Simulation summary

crystal	space group	case	method	electron effective mass [m_e]
Al2B2N3As	Pmm2	at 2 GPa	mBJ	0.49
Hf2SnSiO8	I-4m2	-3% biaxial strain in the (001) plane	LAK	0.58